Compound & Space group & Case & Theory & Remark & Calculated band gap [eV] \\
\hline
rhombohedral Zr$_3$Si$_3$N$_8$ & R3 & - & GLLB-SC & - & 4.54 \\
monoclinic Sr$_2$CaCl$_6$ & C2/m & - & r2SCAN & - & 5.02 \\
Pb2CdSnS4 & P4mm & - & r2SCAN & - & 0.00 \\
triclinic C$_{10}$H$_{12}$As$_2$O$_4$ & P$\bar{1}$ & - & rVV10 & - & 3.72 \\
HgRhSi2 & P4/nmm & - & HSE06 & - & 0.00 \\
BeHg2Se2Te & P3m1 & - & HSE06 & - & 0.60 \\
triclinic C$_{20}$Cl$_{14}$N$_4$ & P$\bar{1}$ & at 3 GPa & GLLB-SC & - & 1.99 \\
rhombohedral LaFCl$_2$ & R3m & +1.5% [1$\bar{1}$00] uniaxial strain, lateral dimensions fixed & PBEsol+D3 & doubtful: it relaxed to a cell whose proportions differ from the given one's by over 8% & 3.93 \\
triclinic H$_3$Se$_2$ & P1 & at 4 GPa & HSE06+D3 & - & 2.79 \\
KLaTi2O6 & Amm2 & - & mBJ & - & 2.91 \\
trigonal Cs$_2$Li$_4$WO$_6$ & P$\bar{3}$m1 & - & HSE06 & - & 4.61 \\
tetragonal SrMgCdSi$_2$ & P4$_2$/mmc & - & HSE06 & - & 0.00 \\